Computed values

| crystal | space group | case | theory | remark | result |
|---|---|---|---|---|---|
| wurtzite AlN | P63mc | C on N's site, charge -1, atom: Al with 1 C at 1.89 Å and 3 N at 1.91 to 1.92 Å, 1.9 Å from the defect | r²SCAN | - | Bader charge of Al (ground state) 2.37 e; change in the Bader charge of Al (from the perfect crystal) -0.03 e |
| α-Al2O3 | R-3c, #167 | (Cl_O–H_i) defect complex, charge state +2 | r²SCAN | - | Bader charge of Al (one atom 3.6 Å from the defect's centre) 2.51 e |
| OH-terminated α-quartz SiO2(0001) with 9.7 OH nm⁻² as geminal silanols | - | Al atom (bonded to O and 2 C, and to O of the surface) of intact adsorbed AlMe2(OiPr), surface coverage 0.70 nm⁻² | r2SCAN on r2SCAN+rVV10 geometries | - | Bader charge of Al (ground state) 2.36 e; Bader charge of Al (with the core hole, counting its charge) 2.57 e; adsorbate's gain of Bader electrons with the core hole (which overstates the charge transfer) 0.13 |
| bare Al(111) surface | - | surface Al atom (bonded to 6 Al, and to N of the adsorbate; 0.6 Å above the adsorbate-free surface's top heavy atom; one of 2 alike) beside intact adsorbed Hf(NMe2)4, surface coverage 0.91 nm⁻² | r2SCAN on r2SCAN+rVV10 geometries | - | Bader charge of Al (ground state) 0.78 e; Bader charge of Al (with the core hole, counting its charge) -0.38 e |
| Al atom dissolved interstitially in amorphous Ta50N32O18 | - | atom relaxed after insertion at the largest voids, unweighted mean over sites | r²SCAN | a learned potential made the glass | Bader charge of Al (at rest) 2.37 e; Bader volume of Al (at rest) 4.4 Å³; magnetic moment of Al (at rest) 0.0 μB; distance from Al to its nearest atom (at rest) 1.80 Å |
| bare RuAl(110) surface | - | surface Al atom (bonded to 6 Ru and 3 Al, and to N and C of the adsorbate; 0.3 Å below the adsorbate-free surface's top heavy atom) beside intact adsorbed pyridine, surface coverage 1.00 nm⁻² | r2SCAN on r2SCAN+rVV10 geometries | - | Bader charge of Al (ground state) 2.08 e; Bader charge of Al (with the core hole, counting its charge) 0.92 e |